Computed values

| Crystal | System | Functional | Remark | WF after adsorption [eV] |
|---|---|---|---|---|
| bare Ni(111) | adsorbed product of the step MoCl5 → MoCl4* + Cl*, coverage 1.20 per nm² | r2SCAN on r2SCAN+rVV10 geometries | the product may have lower forms | 4.97 |
| distorted, bare (100) slab of cubic TaN | intact adsorbed ZnEt2, areal coverage of 0.65 per square nanometer | r2SCAN on r2SCAN+rVV10 geometries | the thin slab distorts; the surface is metastable, as it has a lower form | 2.99 |
| clean CoSi₂(111) surface with Si–Co–Si trilayer termination | reacted HfI4 (split into HfI3 (on Co and Si) and I (on Co and Si)), areal coverage of 0.91 per square nanometer | r2SCAN on r2SCAN+rVV10 geometries | other products may be lower | 5.02 |
| pristine cobalt (0001) substrate | intact adsorbed AsH3, areal coverage of 1.19 per square nanometer | r2SCAN on r2SCAN+rVV10 geometries | at best metastable, as a reacted form is lower | 4.24 |
| pristine copper (111) substrate | intact adsorbed ZrCp(NMe2)3, areal coverage of 0.67 per square nanometer | r2SCAN on r2SCAN+rVV10 geometries | - | 3.38 |
| bare Mo(110) | intact adsorbed (3-aminopropyl)triethoxysilane, coverage 0.65 per nm² | r2SCAN on r2SCAN+rVV10 geometries | - | 2.90 |
| (0001) face of ruthenium with 25% of its hcp hollows filled by oxygen in a 2×2 superstructure | reacted WCl6 (split into Cl4W (on O and Ru) and 2 × Cl (on Ru)), areal coverage of 0.99 per square nanometer | r2SCAN on r2SCAN+rVV10 geometries | other products may be lower | 5.60 |
| bare Al(111) | adsorbed product of the step SiH2Cl* → SiH2* + Cl* (earlier: SiH2Cl2 dissociates at its bond to Cl), coverage 0.91 per nm² | r2SCAN on r2SCAN+rVV10 geometries | the product may have lower forms | 4.81 |
| bare Ta(110) | reacted ClF3 (split into Cl (on Ta) and 3 × F (on Ta)), coverage 0.81 per nm² | r2SCAN on r2SCAN+rVV10 geometries | other products may be lower | 4.60 |
| clean TiN(100) surface | intact adsorbed CH3F, areal coverage of 0.86 per square nanometer | r2SCAN on r2SCAN+rVV10 geometries | - | 2.26 |
| pristine iridium (111) substrate | intact adsorbed GeCl4, areal coverage of 0.98 per square nanometer | r2SCAN on r2SCAN+rVV10 geometries | partly dissociated, with a bond stretched by over 18%; at best metastable, as a reacted form is lower | 5.72 |
| clean (010)-oriented NiSi surface (Pnma convention, b shorter than a and c) | intact adsorbed SF4, areal coverage of 0.89 per square nanometer | r2SCAN on r2SCAN+rVV10 geometries | the thin slab distorts; the surface is metastable, as it has a lower form; at best metastable, as a reacted form is lower | 5.43 |